r²SCAN+rVV10 gives Cu_1 on monolayer WSe$_2$ a nearest-neighbour distance to Se at the preferred adsorption site of 2.36 Å, a height above the topmost atom of the clean surface at the most stable adsorption site of 1.34 Å, a Bader partial charge at the energetically preferred site of 0.23 e and an adatom spin moment magnitude (Hirshfeld) at the preferred adsorption site of 0.40 μ_B.